DFT results

| Formula | Space group | System | Theory | Remark | Result |
|---|---|---|---|---|---|
| hydroxylated anatase TiO2(001) slab with 4.7 terminally bound OH per nm² of surface | - | surface Ti atom (bonded to 5 O, and to Br of the adsorbate; 1.6 Å below the adsorbate-free surface's top heavy atom; one of 4 alike) beside intact adsorbed HfBr4, coverage 0.78 per nm² | HSE06 ΔSCF on r²SCAN+rVV10 geometries | its lab check passed, but had no case like this; the real surface's full reconstruction is left out; its calibration, in a metal, may not carry over; less sure, as electrons probably drifted into a level that the hole pulls down; less sure for a transition metal in a compound | binding energy E_b of the titanium 2p3/2 level with respect to the vacuum level of the surface without adsorbates (calibrated to one measured line) 463.28 eV |
| H-terminated Si(100)-(2×1) (one H per dimer atom) after addition of 2.5 HCl per nm² | - | recoil ejection of SiHCl from the surface, kick along the outward normal to the group SiHCl as a whole, which has 2 Si-Si bonds to the surface and whose Si lies 3.12 Å below the highest atom, 1.18 nm² cell at 0 K | DFT (r2SCAN) | - | average Si–Si bond distance to the substrate before the kick 2.34 Å; d(Si-H) within the group, prior to the kick 1.49 Å; d(Si-Cl) within the group, prior to the kick 2.07 Å; total QTAIM charge of the group prior to recoil -0.17 e |
| Al7BN8 | Cm | Ag on B's site, an ordered alloy | DFT (r2SCAN) | - | Bader charge on Ag for defect charge state q = -1 0.57 e; Bader charge on Ag for defect charge state q = -2 0.35 e |
| clean CoSi2(111) surface with Si–Co–Si trilayer termination | - | surface Co atom (bonded to 6 Si, and to Cl of the adsorbate; 0.6 Å below the adsorbate-free surface's top heavy atom) beside reacted PCl3 (split into P (on Co and Si), 2 × Cl (on Si) and Cl (on Co and Si)), coverage 0.91 per nm² | RPBE ΔSCF on r²SCAN+rVV10 geometries | its lab check passed, but had no case like this; other products may be lower | Co 2p3/2 binding energy shift relative to the substrate peak -0.40 eV |
| a Ge vacancy near the interface of HfO2/SiO2 on Si0.5Ge0.5(001) strained to Si | - | 1.7 Å into the Si0.5Ge0.5 from interface 1, the upper (001) face of Si0.5Ge0.5 against SiO2, at a site bonded to 4 Si | TASK | one site in one model; shallow levels aren't counted; a nearby site is lower; a lower state of another sort isn't counted; includes a wider rearrangement of the stack | equilibrium charge state with E_F = E_VBM of Si0.5Ge0.5 0.00 e; q (E_F at Si0.5Ge0.5 CBM) -2 e |
| monoclinic zirconium dioxide | No. 14 | Si(Zr)-Nb(Zr) associate, charge 0, spin 1/2, about C1 symmetry, nucleus: Zr with 7 O at 2.03 to 2.36 Å, 3.5 Å from the atom with the most spin | r²SCAN on HSE06 geometries | hardly checked against measurements for such a metal; the isotropic part is numerically unsure by about 3 MHz; the isotropic part lacks core polarization; in a test radical the isotropic part was over 25% off the all-electron value | isotropic ⁹¹Zr HFCC -5.30 MHz |
| polar orthorhombic (Pca21) Hf0.5Zr0.5O2 with Sr on 3.12% of the cation sites and compensating vacancies on 1.56% of the O sites | - | clamped to the polar phase's (111) plane at 0% biaxial strain, in its own lowest orientation, one quasi-random Zr16Hf15SrO63 cell | DFT (LDA) | not checked against measurements | energy relative to the polar o-phase (Pca2_1) film 0.0 meV per formula unit |
| hydrogen at the Σ5 (310)[001] symmetric tilt grain boundary in bcc tungsten | - | one solute atom per 0.79 nm² | DFT (r2SCAN) | not checked against measurements | solute segregation energy at the fracture surface, lowest-energy site of both surfaces, relative to an interstitial site in bulk W (negative means attraction to the surface) -1.73 eV |
| substitutional Br on one Al site 2.9 Å below the Al-terminated NiAl(100) surface | - | - | rev-vdW-DF2 | run without spin, though it may be magnetic | height of Br relative to the top atomic plane of the clean surface -3.03 Å; shift of Br from its lattice site 0.18 Å; nearest-neighbor Br–Ni distance 2.49 Å; nearest-neighbor Br–Al distance 2.78 Å; net Bader charge of Br -0.54 e; Δr_max (host atoms) 0.28 Å |
| ferroelectric orthorhombic hafnia | - | O(i)-Si(Hf) associate, charge -1, spin 1/2, about C1 symmetry, nucleus: Hf with 8 O at 2.08 to 2.36 Å, 2.13 Å from the atom with the most spin | r²SCAN on HSE06 geometries | this charge is never the stable one; the electron may be partly the host's own | net unpaired spin inside the atomic Voronoi polyhedron -0.011 electrons |
| 4H-SiC | P63mc | F on C's site next to P on C's site, 4H polytype, charge +1, spin 1/2, on the quasi-cubic site of C and the quasi-cubic site of C, about C1 symmetry, nucleus: Si with 3 C at 1.86 to 1.88 Å, with the most spin | hybrid DFT (HSE06) | the isotropic part lacks core polarization | smallest-magnitude principal value of the ²⁹Si hyperfine tensor -327 MHz; ²⁹Si A-tensor principal component of second-largest magnitude -330 MHz; ²⁹Si HF tensor principal value A_ii (largest in magnitude) -494 MHz |
| gaseous AlCl2(hmds) | - | name: (bis(trimethylsilyl)amido)dichloroaluminium | ωB97M-V without VV10//ωB97X-D3(BJ) | not checked against measurements | mean static electronic polarizability volume α′ 26.1 Å³ |